At the r²SCAN level, tetragonal Zr2Ba3O7 [I4/mmm] shows a mean force-constant self-term for Ba of 97 N/m, a mean force-constant self-term for Zr of 345 N/m and a mean force-constant self-term for O of 142 N/m.
At the r²SCAN level, monoclinic Y4CaS7 [Cm] (at 300 K) shows a frequency ω at which the normalized cumulative κ_L of 100 nm grains reaches 50% of 83 cm-1 and a frequency ω at which the normalized cumulative κ_L of 100 nm grains reaches 90% of 201 cm-1.
At the r2SCAN+SOC level, monoclinic ordered YAgTe0.5Se1.5 [Cm] shows a Seebeck coefficient at zero doping and T = 600 K of -13 uV/K and a Seebeck coefficient at zero doping and T = 900 K of -37 uV/K.
At the r2SCAN+U level, orthorhombic CoMgCuO4 [Imma] (at 300 K) shows a lattice contribution to the thermal conductivity along a within one grain of size 100 nm of 17 W/(m·K), a single-grain lattice thermal conductivity κ_l (b axis, 100 nm grain) of 16 W/(m·K) and a κ_L ∥ c (within one 100 nm grain) of 16 W/(m·K).
At the r2SCAN+rVV10 level, trigonal CaSr2Se3 [P-3m1] (at 600 K) shows a lattice contribution to the thermal conductivity along a within one grain of size 100 nm of 3.4 W/(m·K), a single-grain lattice thermal conductivity κ_l (b axis, 100 nm grain) of 3.4 W/(m·K) and a κ_L ∥ c (within one 100 nm grain) of 3.1 W/(m·K).
At the r2SCAN+U level, trigonal CrMnYO6 [P-31c] (remark: has imaginary modes; without LO-TO splitting) shows a maximum zone-center phonon frequency (no LO-TO splitting) of 743 cm-1.
At the r²SCAN level, C15 Rh2Ca shows a transition temperature T_c calculated with μ* set to 0.10 of 19 K and a transition temperature T_c calculated with μ* set to 0.16 of 15 K.
According to r²SCAN, triclinic Ca5Ge3O11 [P-1] (at 600 K) has a lattice thermal conductivity of 1.4 W/(m·K), an isotopically pure lattice thermal conductivity of 1.4 W/(m·K), a lattice thermal conductivity of a polycrystal with 100 nm grains of 1.4 W/(m·K), a lattice contribution to the thermal diffusivity of 0.51 mm²/s, an isochoric volumetric heat capacity of 2.80 MJ/(m³ K) and a mode-heat-capacity-weighted average anharmonic linewidth as a percentage of frequency of 6.9.
At the r²SCAN level, SrMg2P2 [P-3m1] shows a calculated E_g of 1.81 eV.
At the r²SCAN level, rhombohedral PdMgO3 [R3c] shows a phonon cutoff frequency of 654 cm-1, a highest zone-center longitudinal optical phonon frequency of 654 cm-1, an arithmetic mean of the phonon frequencies of 407 cm-1, a Debye temperature from the mean lattice vibrational frequency of 780 K, a maximum phonon gap width Δω_max of 49 cm-1 and a ZPVE of 75.6 meV atom⁻¹.
At the r2SCAN+rVV10 level, rhombohedral Zn2P2Se6 [R-3] shows a F_vib(50 K) of 33 meV atom⁻¹, a F_vib(100 K) of 28 meV atom⁻¹, a F_vib(200 K) of 6 meV atom⁻¹, a F_vib(298 K) of -26 meV atom⁻¹, a F_vib(600 K) of -167 meV atom⁻¹ and a F_vib(1000 K) of -412 meV atom⁻¹.
According to HSE06+SOC, p-type carriers in tetragonal NbO5P has a 900 K Seebeck coefficient when doped to 1e+18 carriers per cubic centimeter of 857 uV/K, a 900 K Seebeck coefficient when doped to 1e+19 carriers per cubic centimeter of 658 uV/K, a 900 K Seebeck coefficient when doped to 1e+20 carriers per cubic centimeter of 460 uV/K and a 900 K Seebeck coefficient when doped to 1e+21 carriers per cubic centimeter of 263 uV/K.